Computed values

Task: estimate the rev-vdW-DF2 on r2SCAN+rVV10 geometries result for the reaction Ge-Ge + HCl → Ge-Cl + H-Ge of one molecule with one Ge-Ge bond in amorphous GeSe (at one 2.6 Å bond picked for a low transition state, with the attacked Ge bonded to 3 Se and 1 Ge, and the leaving Ge to 2 Se and 1 Ge at angles of 92° and 93° to the bond) (remark: not checked against measurements; a learned potential made the glass).
Answer: energy of the molecule beside the bond before it reacts (relative to the free gas and the empty glass) 0.00 eV

Task: estimate the r2SCAN+rVV10 result for one adsorbed Bi atom on an Rh(100) substrate (remark: the program warned about an electronic state).
Answer: distance to the nearest Rh atom (at its lowest site) 2.72 Å, height above the clean surface's outermost atom (at its lowest site) 1.95 Å, Bader charge (at its lowest site) 0.42 e and magnitude of its Hirshfeld spin moment (at its lowest site) 0.00 μB

Task: estimate the r2SCAN with HSE06 band edges result for substitutional vanadium on the zinc site in ordered ZnSe0.25S0.75 in P-43m, cubic (ordered alloy, elemental reference states for all atomic chemical potentials) (remark: not checked against measurements).
Answer: formation energy with Fermi level in mid gap 0.39 eV and most stable charge with Fermi level in mid gap 1 e

Task: estimate the r2SCAN + T-matrix and Boltzmann transport result for B on In's site in bixbyite In2O3 in Ia-3 (C2-symmetric In site, charge +3, 1 unpaired electron, B relaxed off the site, no free-carrier scattering, 1e20 defects/cm³) (remark: this method missed its lab check on dopants that give free carriers; the defect's scattering is probably a little low; leaves out scattering by the defect's spin or reorientation).
Answer: reduction of the lattice thermal conductivity at 300 K 28 % and added thermal resistivity at 300 K 29 m K/kW